Simulation summary

dipotassium pentafluoroaluminate (K<sub>2</sub>AlF<sub>5</sub>) in P4/mmm, tetragonal by HSE06 → computed band gap 8.66 eV